DFT results

Al<sub>2</sub>GaIn<sub>2</sub>P<sub>5</sub> (space group R3m) by DFT (LDA) -> hole mass (harmonic mean over directions) 0.223 m_e
WMo3S8 (space group Pmm2) by DFT-PBE -> calculated widest gap near the Fermi level 0.779 eV, calculated gap between filled and empty levels 0.779 eV
HfPbGeSiO8 (space group P-1) by SCAN -> volume 11 Å³/atom
ZrSnS4 (space group P2/m), sheet, 1 layer by r2SCANh -> calculated band gap 1.1 eV
NbScSi<sub>2</sub> (space group Pmn2<sub>1</sub>) by DFT-PBEsol -> volume 16 Å³/atom
GeO<sub>12</sub>Te<sub>4</sub>Ti (space group P-1) by DFT-PBEsol -> energy of formation -1.5 eV/atom
As<sub>2</sub>Br<sub>2</sub>TaV, two-dimensional structure by DFT-PBEsol -> density of states within about 0.4 eV of the Fermi level 0.670 states/eV per atom, spin polarisation near the Fermi level -9.28 %, largest spin moment on one atom 0.683 μB
N<sub>2</sub>SiZn(11-20) slab (space group P3m1), d<sub>slab</sub> = 7.6 Å by PBEsol+D3(BJ) -> ionization energy 5.2 eV
Ga3PAs2 (space group Imm2) by revPBE -> calculated widest gap near the Fermi level 1.048 eV, calculated gap between filled and empty levels 1.048 eV
HfO<sub>4</sub>W (space group Cmmm) by DFT-PBEsol -> lattice constant a 6.770 Å, lattice constant b 6.946 Å, lattice constant c 3.019 Å, density 9.975 g/cm³, mean distance to the nearest neighbour 2.025 Å, shortest distance between two atoms 1.997 Å
AgMn<sub>2</sub>Ni(110) slab (space group P4/mmm), d<sub>slab</sub> = 8.1 Å by PW91 -> calculated band gap 0.0 eV
face-centered cubic Al by DFT-PBE -> bulk modulus 77 GPa; vs experiment: bulk modulus = 70 GPa (approximate)
Ge<sub>2</sub>O<sub>6</sub>Sn (space group C2) by DFT-PBEsol -> mean electronic relative permittivity 3.380, long-wavelength refractive index (mean over directions) 1.839
HfO<sub>4</sub>Si(110) slab (space group I4<sub>1</sub>/amd), d<sub>slab</sub> = 9.2 Å by DFT (LDA) -> ionization energy 8.2 eV
Cd<sub>4</sub>S<sub>2</sub>SeTe (space group Pm) by Stillinger-Weber (force field) -> shear modulus (Hill average) 31.35 GPa, Young's modulus (Hill average) 78.73 GPa, highest zone-centre vibration of the computed cell 362.6 cm⁻¹, energy of mixing from Cd2SSe and Cd2STe in the Pmn21 structure 4.894 meV/atom, Poisson's ratio (Hill average) 0.256, longitudinal speed of sound in a polycrystal 4.200 km/s
ZrPtSe2Te2, sheet by DFT-r2SCAN (remark: doubtful) -> electron affinity 4.6 eV
SiGe7 (space group P3m1) by DFT-PBEsol -> lattice constant a 3.993 Å, lattice constant c 13.05 Å
CdMg<sub>3</sub>Ti<sub>2</sub>Zr<sub>2</sub> (space group I4mm), Ta<sub>Zr</sub> (site 2 of 2), Ta doping level: 10% by DFT-PBEsol -> lattice constant a 4.152 Å, lattice constant c 18.62 Å, mean distance from the doped site to its 12 nearest neighbours 3.024 Å, change in volume per atom -0.791 %
ordered Ba<sub>0.5</sub>Sr<sub>0.5</sub>Cl<sub>2</sub>(101) slab (space group P4/mmm), d<sub>slab</sub> = 12.3 Å by HSE06@PBE -> calculated band gap 6.5 eV
GeHfO<sub>8</sub>TiZr (space group P2) by DFT-PBE -> mean distance from Hf to its 6 nearest neighbours 2.080 Å, mean distance from Ge to its 6 nearest neighbours 1.944 Å
B<sub>2</sub>CLuNi<sub>2</sub> (space group I4/mmm), O<sub>B</sub>, 1 in every 10 substituted by DFT-PBE -> density of states within about 0.4 eV of the Fermi level 0.358 states/eV per atom
O<sub>4</sub>SiTi (space group I4<sub>1</sub>md) by DFT-PBE -> mean electron mass 1.98 m_e
MoReS<sub>2</sub>Te<sub>2</sub> (space group Imm2) by LAK -> density of states within about 0.4 eV of the Fermi level 0.367 states/eV per atom
MoSe<sub>3</sub>TeW (space group C2/m), two-dimensional structure, 1 monolayer by DFT-r2SCAN (remark: doubtful) -> ionization energy 5.5 eV
AlGaH<sub>2</sub>Si<sub>2</sub>Sr<sub>2</sub> (space group Pm) by revPBE (remark: doubtful: it includes the strain energy of another functional's geometry) -> energy of mixing from SrAlSiH and SrGaSiH in the P3m1 structure 0.917 meV/atom
L12 NiPt<sub>3</sub>(111) slab, d<sub>slab</sub> = 6.7 Å by MEAM (force field) (remark: not the ground state) -> surface energy 1.7 J/m2
wurtzite AlN, O<sub>i</sub><sup>×</sup>, 36 atoms per supercell by PBE+D3 -> calculated widest gap near the Fermi level 3.779 eV, calculated gap between filled and empty levels 3.779 eV; vs experiment: undoped AlN (hexagonal, P63mc): band gap = 6.28 eV (0 K)
BiSbSnTe<sub>4</sub> (space group R3m), two-dimensional structure, 1 monolayer by rev-vdW-DF2 -> cleavage energy 0.3 J/m2
MoN<sub>2</sub>Ti (space group P-6m2) by DFT-PBE -> bulk modulus 308 GPa
zinc-blende Si<sub>0.5</sub>Ge<sub>0.5</sub>, F<sub>i</sub><sup>×</sup>, 32-atom cell, Ge-rich growth conditions by WC (remark: doubtful: it includes the strain energy of another functional's geometry) -> defect formation energy -1.2 eV
Ge<sub>2</sub>PbSi(11-20) slab (space group P3m1), d<sub>slab</sub> = 6.3 Å by DFT-PBE -> work function 4.3 eV
Hf2Ti3CN4 (space group R-3m) by DFT-r2SCAN -> density of states within about 0.4 eV of the Fermi level 0.358 states/eV per atom